Task: estimate the r2SCAN result for ScSbO4 in Pnc2, orthorhombic.
Answer: r2SCAN-BTE κl ∥ a at 300 K 17.58 W m⁻¹ K⁻¹, κ_lat,b (300 K, BTE, r2SCAN) 19.70 W m⁻¹ K⁻¹, c-axis κ_lat at 300 K from first-principles Boltzmann transport (r²SCAN) 18.20 W m⁻¹ K⁻¹, phonon mean-free-path at a normalised accumulated thermal conductivity of 0.5 at 300 K (Peierls–Boltzmann equation, r²SCAN) 72.6 nm, isotope-pure κph at T = 300 K, averaged over directions (BTE, r2SCAN) 18.58 W m⁻¹ K⁻¹ and four-phonon scattering rate of heat-carrying phonons normalized to their total rate at 300 K (Boltzmann equation, r2SCAN functional) 2.1 %

Task: estimate the r2SCAN result for monoclinic lanthanum vanadate.
Answer: r2SCAN-BTE κl ∥ a at 300 K 2.63 W m⁻¹ K⁻¹, κ_lat,b (300 K, BTE, r2SCAN) 2.13 W m⁻¹ K⁻¹, c-axis κ_lat at 300 K from first-principles Boltzmann transport (r²SCAN) 2.38 W m⁻¹ K⁻¹, phonon mean-free-path at a normalised accumulated thermal conductivity of 0.5 at 300 K (Peierls–Boltzmann equation, r²SCAN) 10.9 nm, isotope-pure κph at T = 300 K, averaged over directions (BTE, r2SCAN) 2.27 W m⁻¹ K⁻¹ and four-phonon scattering rate of heat-carrying phonons normalized to their total rate at 300 K (Boltzmann equation, r2SCAN functional) 9.1 %